Computed values

With PBEsol (partly with r2SCAN force constants) + T-matrix and Boltzmann transport, we obtain for La on C's site in 4H-SiC (P63mc) (4H polytype, hexagonal (h) C site, charge +3, La relaxed off the site, no free-carrier scattering, 1e20 defects/cm³) (remark: the same calculation in r2SCAN missed its lab check on dopants that give free carriers; the defect's scattering is probably a little low; from a small supercell, whose images affect the defect strongly) a mean phonon-defect scattering rate (2 THz) of 12 ns⁻¹, a mean phonon-defect scattering rate (3 THz) of 390 ns⁻¹, a mean phonon-defect scattering rate (4 THz) of 290 ns⁻¹, a mean phonon-defect scattering rate (6 THz) of 140 ns⁻¹, a mean phonon-defect scattering rate (8 THz) of 220 ns⁻¹ and a mean phonon-defect scattering rate (12 THz) of 200 ns⁻¹.